First-principles data

Calculations on monoclinic Sc4IrBi intermetallic [P21/m] with DFT-r2SCAN yield a mean atomic volume of 22 Å^3/atom. With DFT-r2SCAN, we obtain for orthorhombic Sr4Ca3Sn3N2 (strontium calcium tin nitride) [Cmmm] a mean atomic volume of 27 Å^3/atom. With r²SCAN+U, we obtain for RbCuGaF6 [C2] a mean atomic volume of 16 Å^3/atom. Calculations on rhombohedral NaBiSeS [R3m] with r²SCAN+rVV10 yield a mean atomic volume of 25 Å^3/atom.